Relaxed structures from a DFT study of Fe on Al's site at the Sb core of the 30° Shockley partial in AlSb (F-43m)

They can include metastable forms and reference structures, such as a clean host or a free molecule. Learned potentials proposed many of the starting structures, and made any amorphous part.

The defect in the dipole's cell (Al287FeSb288, charge +1, net moment 4 μB), relaxed in r2SCAN:
576
Lattice="23.3494 -21.4254 1.0394 22.1577 21.4254 -0.9375 0 0 17.4789" pbc="T T T"
Sb 13.609 10.24 -0.411
Al 16.149 11.123 -0.27
Al 31.292 11.139 -0.324
Sb 18.717 6.671 -0.222
Sb 26.307 6.669 -0.181
Al 21.248 7.555 -0.184
Al 28.823 7.554 -0.236
Sb 21.225 10.233 -0.197
Sb 28.788 10.226 -0.24
Al 23.751 11.12 -0.189
Sb 16.181 13.808 -0.24
Al 18.72 14.694 -0.162
Al 26.275 14.691 -0.178
Al 26.383 3.996 -0.12
Sb 23.756 13.798 -0.149
Sb 18.793 17.374 -0.066
Sb 26.305 17.367 -0.091
Al 24 0.434 0.036
Al 21.331 18.282 -0.039
Sb 14.047 -0.56 0.087
Al 14.156 -3.205 0.343
Al 29.272 -3.119 0.251
Sb 34.464 -3.912 0.414
Al 11.681 -6.865 0.511
Al 34.444 -6.618 0.52
Sb 11.709 -4.238 0.532
Sb 9.134 -7.632 0.651
Al 6.652 -3.141 0.786
Al 37.023 -3.071 0.908
Sb 6.702 -0.452 0.953
Al 4.252 0.489 1.051
Sb 44.901 -0.462 1.169
Al 42.401 0.448 1.238
Sb 4.605 3.146 1.318
Sb 37.196 -0.411 1.377
Al 7.174 4.015 1.391
Sb 7.236 6.693 1.49
Al 37.578 4.08 1.618
Sb 37.621 6.741 1.664
Al 9.793 7.533 1.682
Sb 12.43 3.043 1.795
Sb 35.073 3.253 1.813
Al 32.585 7.619 1.81
Sb 32.567 10.278 1.837
Al 12.343 11.164 1.751
Al 14.951 3.988 1.931
Sb 14.903 6.669 1.853
Sb 30.092 6.678 1.941
Al 17.438 7.56 1.949
Sb 17.426 10.24 1.927
Al 30.158 4.002 2.006
Sb 22.518 6.668 2.01
Al 25.041 7.553 2.004
Sb 25.008 10.227 1.993
Al 19.959 11.125 1.986
Al 27.527 11.112 1.953
Sb 19.978 13.805 2.026
Sb 27.518 13.783 1.99
Al 22.506 14.697 2.046
Sb 10.413 -0.68 2.066
Sb 32.743 -0.456 2.118
Sb 20.06 3.11 2.054
Sb 27.651 3.106 2.068
Al 22.586 3.993 2.074
Sb 22.562 17.375 2.142
Al 25.087 18.283 2.119
Sb 25.301 -0.459 2.215
Al 12.814 0.41 2.24
Al 20.213 0.44 2.225
Al 27.813 0.434 2.178
Sb 17.697 -0.457 2.263
Sb 20.399 -18.297 2.397
Al 22.919 -17.388 2.356
Sb 22.993 -14.713 2.444
Al 22.993 -6.688 2.449
Sb 22.931 -4.014 2.374
Al 17.878 -3.127 2.407
Al 25.453 -3.129 2.378
Al 17.973 -13.804 2.511
Al 25.521 -13.821 2.45
Sb 17.979 -11.134 2.541
Sb 25.547 -11.144 2.482
Al 28.08 -10.259 2.526
Al 20.496 -10.248 2.488
Sb 20.473 -7.575 2.47
Sb 28.073 -7.581 2.497
Sb 15.39 -4.058 2.535
Sb 30.566 -4.013 2.477
Al 33.091 -3.08 2.531
Al 15.426 -6.725 2.569
Al 30.607 -6.69 2.577
Al 10.399 -3.291 2.65
Al 35.055 0.715 2.627
Sb 33.167 -11.19 2.677
Al 12.935 -10.289 2.684
Sb 12.92 -7.628 2.721
Sb 35.715 -7.561 2.734
Al 7.871 -6.759 2.851
Sb 7.883 -4.098 2.921
Al 38.263 -6.706 2.974
Al 8.151 0.458 3.036
Sb 38.325 -4.024 3.069
Al 40.886 -3.147 3.165
Sb 3.081 -0.46 3.244
Al 0.589 0.459 3.305
Sb 41.152 -0.476 3.403
Al 38.653 0.399 3.516
Sb 8.493 3.087 3.561
Sb 38.801 3.1 3.756
Al 11.079 3.899 3.916
Sb 11.073 6.606 3.9
Al 36.366 7.611 3.869
Al 33.869 4.177 4.008
Sb 33.828 6.816 4.002
Al 13.606 7.546 4.015
Sb 13.61 10.244 3.962
Al 31.308 11.138 4.043
Sb 18.718 6.673 4.15
Al 28.83 7.566 4.13
Sb 28.795 10.238 4.128
Al 16.148 11.132 4.101
Sb 16.173 13.818 4.134
Sb 16.248 3.108 4.16
Sb 31.426 3.104 4.178
Al 18.782 3.997 4.224
Al 26.382 3.996 4.246
Sb 26.315 6.671 4.186
Al 21.248 7.558 4.189
Sb 21.227 10.235 4.173
Al 23.753 11.124 4.182
Sb 23.766 13.803 4.22
Al 18.712 14.696 4.213
Al 26.287 14.696 4.192
Al 31.522 0.408 4.328
Sb 23.868 3.108 4.267
Sb 18.773 17.376 4.317
Sb 26.342 17.377 4.276
Al 21.309 18.28 4.337
Sb 21.522 -0.454 4.401
Sb 29.021 -0.462 4.408
Al 16.404 0.444 4.435
Al 24.031 0.437 4.386
Sb 24.163 -18.288 4.537
Al 26.7 -17.382 4.549
Al 19.143 -17.397 4.596
Sb 26.781 -14.707 4.639
Al 21.732 -13.821 4.636
Sb 24.26 -7.578 4.643
Sb 19.153 -4.019 4.589
Sb 26.732 -4.022 4.585
Al 21.662 -3.125 4.55
Al 29.258 -3.124 4.627
Sb 13.883 -0.475 4.564
Sb 19.214 -14.718 4.681
Al 29.321 -13.821 4.704
Sb 21.751 -11.144 4.67
Sb 29.359 -11.139 4.724
Al 16.723 -10.26 4.742
Al 24.276 -10.254 4.663
Sb 16.703 -7.594 4.738
Al 19.211 -6.692 4.658
Al 26.789 -6.696 4.668
Al 14.102 -3.142 4.694
Sb 14.214 -11.16 4.837
Al 31.903 -10.258 4.838
Sb 31.918 -7.561 4.783
Sb 34.484 -3.91 4.778
Al 11.629 -6.699 4.893
Al 34.452 -6.617 4.884
Sb 11.595 -4.006 4.917
Sb 9.131 -7.62 5.02
Al 6.71 -3.157 5.149
Al 35.112 0.714 5.242
Al 37.065 -3.103 5.257
Sb 6.964 -0.473 5.268
Al 4.441 0.458 5.387
Sb 44.822 -0.462 5.567
Al 42.323 0.45 5.645
Sb 37.43 -0.477 5.725
Sb 4.636 3.131 5.677
Al 7.194 4.008 5.741
Sb 7.246 6.689 5.847
Al 37.603 4.082 5.957
Sb 37.629 6.743 6.035
Al 9.796 7.545 6.048
Sb 35.114 3.231 6.139
Al 12.343 11.171 6.121
Sb 12.396 3.045 6.2
Sb 14.895 6.662 6.23
Al 32.579 7.629 6.213
Sb 32.566 10.286 6.222
Al 14.942 3.977 6.315
Al 30.148 4.008 6.343
Sb 30.087 6.683 6.31
Al 17.434 7.556 6.32
Sb 17.424 10.237 6.294
Al 27.53 11.111 6.324
Sb 20.079 3.116 6.425
Sb 27.643 3.107 6.437
Al 22.6 3.999 6.444
Sb 22.526 6.673 6.378
Al 25.047 7.555 6.37
Sb 25.011 10.229 6.362
Al 19.959 11.122 6.354
Sb 19.981 13.802 6.392
Sb 27.518 13.782 6.366
Al 22.509 14.696 6.412
Sb 32.958 -0.396 6.474
Sb 22.57 17.375 6.501
Al 25.094 18.287 6.475
Sb 17.763 -0.456 6.582
Sb 25.268 -0.461 6.601
Al 20.261 0.447 6.568
Al 27.77 0.434 6.577
Al 22.906 -17.386 6.729
Sb 20.382 -18.296 6.771
Sb 22.987 -14.711 6.815
Al 25.514 -13.812 6.821
Sb 20.471 -7.574 6.847
Al 22.991 -6.689 6.823
Sb 22.927 -4.015 6.75
Sb 30.591 -3.99 6.84
Al 17.882 -3.127 6.761
Al 25.447 -3.131 6.751
Al 12.67 0.43 6.807
Al 17.979 -13.801 6.881
Sb 17.98 -11.132 6.922
Sb 25.549 -11.135 6.851
Al 20.497 -10.247 6.862
Al 28.083 -10.249 6.898
Sb 28.083 -7.569 6.866
Al 15.428 -6.709 6.919
Al 30.619 -6.673 6.942
Sb 15.382 -4.036 6.861
Al 33.123 -3.046 6.887
Sb 33.168 -11.182 7.047
Al 12.936 -10.292 7.022
Sb 12.927 -7.632 7.021
Sb 35.712 -7.556 7.107
Al 7.871 -6.764 7.229
Al 10.379 -3.275 7.215
Sb 7.868 -4.104 7.324
Al 38.258 -6.7 7.356
Sb 38.307 -4.017 7.468
Al 40.865 -3.136 7.549
Sb 3.124 -0.453 7.541
Al 0.627 0.461 7.624
Al 8.007 0.487 7.573
Sb 10.378 -0.656 7.829
Sb 41.058 -0.458 7.827
Sb 8.46 3.119 7.949
Al 38.55 0.472 7.974
Sb 38.783 3.146 8.14
Al 36.363 7.619 8.237
Al 11.056 3.928 8.308
Sb 11.063 6.628 8.274
Sb 13.611 10.251 8.33
Al 33.867 4.058 8.353
Sb 33.853 6.729 8.362
Al 13.602 7.556 8.386
Al 31.296 11.143 8.416
Sb 16.276 3.116 8.53
Sb 31.391 3.134 8.537
Sb 18.729 6.686 8.519
Al 28.825 7.557 8.503
Sb 21.23 10.24 8.543
Sb 28.791 10.229 8.5
Al 16.153 11.13 8.469
Sb 16.183 13.813 8.5
Al 31.605 0.471 8.616
Sb 23.871 3.108 8.642
Al 18.799 4.013 8.59
Al 26.385 3.998 8.619
Sb 26.309 6.671 8.559
Al 21.258 7.565 8.557
Al 23.755 11.124 8.551
Sb 23.758 13.801 8.592
Al 18.722 14.697 8.578
Al 26.277 14.691 8.562
Sb 26.305 17.367 8.649
Sb 29.097 -0.451 8.742
Sb 18.794 17.376 8.675
Al 21.333 18.283 8.703
Sb 21.498 -0.451 8.787
Al 24.006 0.436 8.772
Al 16.577 0.459 8.774
Sb 24.172 -18.288 8.896
Al 26.708 -17.384 8.903
Al 21.65 -3.122 8.922
Sb 14.121 -0.478 8.885
Al 19.142 -17.393 8.975
Sb 26.783 -14.708 8.998
Al 21.733 -13.819 9.009
Sb 21.757 -11.143 9.04
Al 24.281 -10.251 9.035
Sb 24.268 -7.575 9.012
Al 19.198 -6.687 9.029
Al 26.797 -6.689 9.036
Sb 19.137 -4.014 8.959
Sb 26.743 -4.013 8.952
Al 29.272 -3.118 8.989
Sb 19.214 -14.716 9.054
Al 29.325 -13.829 9.065
Sb 29.359 -11.144 9.09
Al 16.708 -10.247 9.113
Sb 16.68 -7.572 9.111
Al 14.147 -3.159 9.059
Sb 14.192 -11.136 9.21
Al 31.898 -10.252 9.204
Sb 31.912 -7.558 9.153
Sb 34.464 -3.911 9.153
Al 11.689 -6.86 9.254
Al 34.444 -6.616 9.258
Sb 11.717 -4.23 9.27
Sb 9.139 -7.627 9.39
Al 6.651 -3.146 9.523
Al 37.023 -3.07 9.647
Sb 6.707 -0.454 9.69
Al 4.256 0.489 9.793
Sb 44.902 -0.461 9.913
Al 42.401 0.447 9.979
Sb 37.195 -0.41 10.116
Sb 4.604 3.147 10.054
Al 7.171 4.019 10.126
Sb 7.233 6.699 10.226
Al 37.578 4.08 10.358
Sb 37.621 6.741 10.405
Al 9.783 7.563 10.418
Sb 12.435 3.082 10.547
Al 12.343 11.172 10.491
Sb 35.073 3.254 10.553
Sb 14.91 6.686 10.594
Al 32.587 7.624 10.55
Sb 32.57 10.285 10.579
Al 14.965 4.007 10.676
Al 30.16 4.005 10.746
Sb 30.095 6.681 10.681
Al 17.445 7.57 10.689
Al 25.047 7.56 10.744
Sb 17.43 10.249 10.667
Sb 25.014 10.234 10.733
Al 19.963 11.131 10.726
Al 27.533 11.119 10.693
Sb 27.526 13.791 10.73
Sb 10.457 -0.655 10.758
Sb 20.077 3.118 10.799
Sb 27.653 3.108 10.808
Al 22.599 4.002 10.815
Sb 22.526 6.676 10.751
Sb 19.981 13.81 10.767
Al 22.509 14.7 10.787
Sb 32.741 -0.455 10.857
Al 27.815 0.436 10.918
Sb 22.567 17.378 10.883
Al 25.093 18.285 10.861
Sb 25.304 -0.456 10.955
Sb 17.752 -0.449 11.008
Al 20.252 0.45 10.971
Al 12.849 0.466 11.023
Sb 20.399 -18.298 11.137
Al 22.919 -17.388 11.095
Sb 22.932 -4.013 11.113
Al 17.883 -3.12 11.145
Al 25.454 -3.127 11.117
Sb 22.993 -14.713 11.183
Al 25.521 -13.82 11.19
Sb 25.548 -11.143 11.221
Al 20.497 -10.247 11.227
Sb 20.475 -7.574 11.209
Sb 28.073 -7.58 11.237
Al 22.995 -6.687 11.188
Sb 30.565 -4.012 11.216
Al 17.973 -13.804 11.25
Sb 17.98 -11.133 11.281
Al 28.081 -10.257 11.266
Al 15.42 -6.687 11.308
Al 30.607 -6.689 11.316
Sb 15.376 -4.004 11.27
Al 33.091 -3.079 11.27
Sb 33.163 -11.169 11.415
Al 12.937 -10.278 11.426
Al 10.411 -3.268 11.383
Al 35.053 0.715 11.366
Sb 12.923 -7.613 11.467
Sb 35.716 -7.555 11.474
Al 7.88 -6.748 11.59
Al 38.264 -6.704 11.714
Sb 7.896 -4.085 11.657
Sb 38.325 -4.022 11.809
Al 8.176 0.466 11.757
Al 40.886 -3.146 11.905
Sb 3.09 -0.457 11.987
Al 0.595 0.46 12.047
Sb 41.151 -0.475 12.144
Al 38.652 0.399 12.255
Sb 8.492 3.098 12.29
Sb 38.802 3.1 12.495
Sb 11.064 6.643 12.627
Al 36.367 7.613 12.608
Al 11.064 3.947 12.652
Al 33.869 4.179 12.747
Sb 33.829 6.818 12.742
Sb 13.611 10.25 12.702
Al 13.604 7.553 12.754
Al 16.149 11.134 12.841
Al 31.313 11.151 12.784
Sb 16.257 3.114 12.899
Sb 31.426 3.105 12.918
Sb 18.722 6.679 12.89
Sb 26.319 6.675 12.926
Al 21.253 7.562 12.929
Al 28.834 7.573 12.87
Sb 21.231 10.24 12.913
Sb 28.801 10.247 12.868
Al 23.757 11.129 12.921
Sb 16.174 13.82 12.875
Al 26.294 14.702 12.931
Sb 23.874 3.111 13.01
Al 18.789 4.004 12.964
Al 26.386 4 12.987
Sb 23.771 13.807 12.96
Al 18.713 14.697 12.953
Sb 26.354 17.383 13.017
Sb 29.021 -0.461 13.149
Al 24.041 0.439 13.132
Al 31.522 0.409 13.068
Sb 18.775 17.377 13.057
Al 21.311 18.281 13.077
Sb 21.537 -0.452 13.151
Al 16.429 0.446 13.153
Sb 24.164 -18.287 13.276
Al 19.144 -17.398 13.336
Al 26.701 -17.382 13.288
Sb 19.154 -4.018 13.326
Sb 26.732 -4.021 13.325
Al 21.664 -3.124 13.289
Sb 19.215 -14.719 13.419
Sb 26.781 -14.706 13.378
Al 21.733 -13.82 13.376
Al 29.321 -13.82 13.443
Sb 21.753 -11.143 13.409
Al 24.278 -10.254 13.403
Sb 24.261 -7.578 13.382
Al 19.213 -6.69 13.396
Al 26.79 -6.696 13.408
Al 14.108 -3.078 13.45
Al 29.258 -3.124 13.367
Sb 13.9 -0.389 13.362
Sb 29.359 -11.138 13.464
Al 16.722 -10.253 13.476
Sb 16.701 -7.583 13.467
Sb 31.917 -7.556 13.525
Sb 34.483 -3.908 13.517
Sb 14.216 -11.157 13.577
Al 31.901 -10.252 13.581
Al 11.634 -6.665 13.634
Al 34.451 -6.615 13.625
Sb 11.603 -3.961 13.662
Sb 9.14 -7.603 13.761
Al 6.725 -3.144 13.889
Al 37.064 -3.103 13.997
Sb 6.997 -0.464 14.003
Al 35.112 0.715 13.981
Al 4.463 0.458 14.126
Sb 44.823 -0.461 14.305
Al 42.324 0.451 14.385
Sb 4.636 3.132 14.415
Sb 37.429 -0.477 14.464
Al 7.194 4.007 14.477
Sb 7.247 6.689 14.585
Al 37.604 4.082 14.696
Sb 37.63 6.743 14.773
Al 9.796 7.547 14.791
Sb 12.344 2.998 14.866
Sb 35.115 3.232 14.878
Al 12.342 11.171 14.862
Al 14.897 3.938 15.039
Sb 14.881 6.638 14.964
Sb 30.088 6.684 15.049
Al 32.58 7.631 14.952
Sb 17.418 10.227 15.034
Sb 32.567 10.289 14.96
Al 30.149 4.009 15.083
Sb 22.527 6.674 15.119
Al 17.423 7.541 15.058
Al 25.049 7.559 15.11
Sb 25.016 10.234 15.102
Al 19.954 11.116 15.094
Al 27.536 11.121 15.064
Sb 19.98 13.798 15.131
Sb 27.529 13.795 15.105
Sb 32.959 -0.396 15.213
Sb 20.076 3.114 15.166
Sb 27.644 3.108 15.178
Al 22.599 3.999 15.184
Al 22.508 14.695 15.151
Sb 22.572 17.374 15.24
Al 25.097 18.288 15.214
Sb 17.759 -0.458 15.321
Sb 25.271 -0.461 15.347
Al 20.258 0.445 15.311
Al 27.772 0.435 15.32
Sb 20.384 -18.296 15.511
Al 22.907 -17.386 15.469
Sb 22.927 -4.015 15.49
Al 17.881 -3.129 15.499
Al 25.448 -3.131 15.492
Sb 22.988 -14.711 15.555
Al 17.979 -13.801 15.617
Al 25.516 -13.812 15.562
Sb 25.549 -11.136 15.591
Al 20.498 -10.246 15.6
Al 28.084 -10.25 15.639
Sb 20.471 -7.574 15.586
Sb 28.083 -7.57 15.606
Al 22.991 -6.689 15.562
Sb 15.381 -4.038 15.596
Sb 30.591 -3.99 15.581
Al 33.122 -3.046 15.627
Fe 12.636 0.45 15.555
Sb 17.981 -11.131 15.654
Al 15.43 -6.71 15.651
Al 30.619 -6.673 15.685
Sb 33.166 -11.18 15.789
Al 12.936 -10.286 15.759
Sb 12.926 -7.625 15.756
Sb 35.711 -7.556 15.848
Al 7.885 -6.74 15.969
Al 10.408 -3.205 15.968
Al 38.257 -6.701 16.096
Sb 7.894 -4.072 16.069
Sb 38.306 -4.017 16.207
Al 40.865 -3.136 16.289
Sb 3.13 -0.452 16.274
Al 8.035 0.479 16.327
Al 0.631 0.461 16.36
Sb 10.444 -0.582 16.632
Sb 41.058 -0.457 16.566
Al 38.55 0.472 16.713
Sb 8.45 3.117 16.689
Sb 38.784 3.147 16.879
Al 11.057 3.886 17.015
Sb 11.065 6.6 17.006
Al 36.363 7.618 16.974
Al 33.868 4.057 17.091
Sb 33.853 6.728 17.1
Al 13.598 7.541 17.123
Sb 16.243 3.089 17.255
Sb 31.391 3.133 17.276
Al 18.771 3.993 17.325
Al 31.607 0.47 17.356
Sb 23.867 3.106 17.382
Sb 21.487 -0.454 17.532
Sb 29.098 -0.451 17.483
Al 16.504 0.424 17.488
Sb 24.174 -18.288 17.636
Al 26.711 -17.385 17.644
Al 19.143 -17.392 17.714
Sb 26.785 -14.709 17.739
Al 21.733 -13.819 17.748
Sb 19.135 -4.015 17.699
Sb 26.743 -4.014 17.692
Al 21.648 -3.125 17.661
Sb 19.214 -14.714 17.792
Al 29.328 -13.833 17.806
Sb 21.756 -11.142 17.78
Sb 29.36 -11.148 17.831
Al 16.709 -10.254 17.846
Al 24.28 -10.252 17.774
Sb 16.683 -7.582 17.841
Sb 24.267 -7.575 17.752
Al 19.198 -6.689 17.769
Al 26.796 -6.69 17.776
Sb 14.192 -11.138 17.945
Al 31.9 -10.258 17.95
Sb 31.912 -7.562 17.896
